Simulation summary

Crystal	Symmetry	Functional	F K-edge XLD [Mb]	Bethe-Salpeter exciton binding energy Eb of the first F 1s absorption peak [eV]
guanidinium hexafluorosilicate (SiC2N6H12F6)	No. 12	BSE on r²SCAN	1.27	-0.5
AgVOF4	P21/c	BSE on r²SCAN	1.77	2.8